First-principles data

## aqueous [Cu(NH3)6]²⁺, octahedral, doublet
B3LYP-D4/C-PCM with no outer waters results
shortest bond length from Cu to ammonia: 2.079 Å
longest bond length from Cu to ammonia: 2.483 Å